Simulation summary

formula  system  theory  remark  chlorine vibrational wavenumber in the fixed host (lowest of three modes) [1/cm]  Cl vibrational frequency (host atoms fixed, middle of three modes) [1/cm]  ω_max of the three Cl vibrational modes in the frozen-host approximation [1/cm]
additional Cl atom in a-Ru₃₇Ta₃₇N₂₆  in one cell, at the highest saddle of the easiest endless path, with nearby atoms Ru 2.25, Ru 2.26, Ru 2.33, Ru 2.37, Ru 2.44, Ta 2.47 Å away  r2SCAN  a learned potential made the glass; no mode is imaginary here, as the unstable one also moves the host  221  282  385